First-principles data

bare Au(111), ordered monolayer of the amine C10H6F17N (R-NH2 → RNH2*, R = 1H,1H,2H,2H-perfluorodecyl), 2.29 molecules per nm², 1 per cell by rev-vdW-DF2 (remark: this kind of calculation missed its lab check; such tilts were far too large; without the herringbone reconstruction) => chain tilt angle from the surface normal 55 °
pristine Ta-terminated θ-TaN (0001) surface, ordered monolayer of the phosphonic acid C18H39O3P (R-PO(OH)2 → RPO3H* + ½ H2, R = octadecyl), 3.36 molecules per nm², 1 per cell by rev-vdW-DF2 (remark: this kind of calculation missed its lab check; such tilts were far too large; a packing that reacted further is lower, so the layer may not last) => chain tilt angle from the surface normal 53 °
clean Ag(111), ordered monolayer of the phosphonic acid C11H26NO3P (R-PO(OH)2 → RPO3H* + ½ H2, R = 11-aminoundecyl), 3.47 molecules per nm², 1 per cell by rev-vdW-DF2 (remark: this kind of calculation missed its lab check; such tilts were far too large) => chain tilt angle from the surface normal 52 °
clean Pd(111), ordered monolayer of the amine C4H11N (R-NH2 → RNH2*, R = butyl), 3.81 molecules per nm², 1 per cell by rev-vdW-DF2 (remark: this kind of calculation missed its lab check; r2SCAN+rVV10's magnetism here may be an artefact; such tilts were far too large) => chain tilt angle from the surface normal 61 °